{"compound": "W (110), bare", "system": "reaction MoO2Br2 → MoO2Br* + Br* at a full inhibitor layer of (dimethylamino)trimethylsilane (bound by SiMe3(NMe2) → SiC5H14N* + ½ H2; 2.0 per nm²), in-plane cell area 1.48 nm²", "method": "r2SCAN+rVV10", "Bader charge of the reacting W atom at the transition state [e]": 0.36, "Bader charge of the reacting Mo atom at the transition state [e]": 0.94, "Bader charge of the reacting Br atom at the transition state [e]": -0.55}